| crystal | space group | method | result | measured |
|---|---|---|---|---|
| Sr₈Bi₅Cl | I4̄ | DFT-HSE06 | calculated direct band gap 0.90 eV | - |
| Mn₂FeWO₆ | P1 | r2SCAN+U | calculated direct band gap 1.80 eV; calculated E_g (with SOC) 1.66 eV | - |
| HfGeS₃ | Pnma | DFT-HSE06 | calculated direct band gap 1.71 eV | - |
| TlSnSe₃ | P1̄ | DFT-HSE06 | calculated direct band gap 1.60 eV | - |
| Ba₄Ce₂In₂O₁₁ | Pm | DFT-HSE06 | calculated direct band gap 3.76 eV | - |
| BaSO₄ | Pnma | DFT-HSE06 | calculated direct band gap 8.30 eV | - |
| 2H-YCuO₂ | P6₃/mmc | r2SCANh | calculated direct band gap 3.78 eV; calculated E_g (with SOC) 3.68 eV; volumetric mass density 5.02 g/cc; energy relative to the most stable decomposition products 6 meV/atom | YCuO2 (phase not stated): optical gap 3.5 eV |
| AlSbO₃ | P2₁/c | DFT-HSE06 | calculated direct band gap 3.56 eV; calculated E_g (with SOC) 3.53 eV; volumetric mass density 5.15 g/cc; energy relative to the most stable decomposition products 111 meV/atom | - |